With DFT (PBEsol), we obtain for ⅓ Cl + ⅓ F + ⅓ H on diamond (111) at +2% strain a reaction energy for surface grafting of 0.815 eV per site. With DFT (PBEsol), we obtain for a two-thirds H-terminated, one-third I-terminated Si(111) surface held at −3% strain a reaction energy for surface grafting of -0.269 eV per site.